Calculated properties

Mn2WSi (Fm-3m)
functional: DFT-r2SCAN
reflectivity for light of wavelength 450 nm: 65 %
reflectivity for light of wavelength 550 nm: 63 %
reflectivity for light of wavelength 633 nm: 61 %
reflectivity for light of wavelength 650 nm: 61 %

Eu2InTl3 (P3m1)
functional: DFT-r2SCAN
unsigned on-site spin magnetic moment (Eu, w/ SOC): 6.90 μ_B